DFT results

compound  space group  theory  result
4H polytype of SiC containing 10^20 Al dopant atoms/cm³ after growth at 2175 °C with anion share 0.7  -  Ours   (r2SCAN)  log10 of the p-type carrier density in 1/cm³ 19.40; log₁₀(compensating charge density/cm⁻³) 15.5; supersaturation in energy terms -0.616 eV
ScAlGe(1 3 0)  No. 63  r²SCAN  electron work function 4.15 eV
YScGaBr  No. 156  r²SCAN  mean atomic volume 27.4 Å3/atom
film of TiN 4 nm thick with hafnium and sulfur co-segregated at its Σ5(210) grain boundaries  -  GGA-PBE  solution energy of copper 1.54 eV; energy barrier for Cu migration 1.53 eV; grain boundary energy 0.177 J/m2